Simulation summary

8-formula-unit BaTiO₃ perovskite supercell with 3 Ca substituted for Ba, 1 SQS cell, stress = 0 / r²SCAN+rVV10 (remark: not checked against measurements; the perovskite cell's tilts and polarity may come from its cation order) / total energy relative to the perovskite end members (0.625 BaTiO₃ + 0.375 CaTiO₃) 145.6 meV per formula unit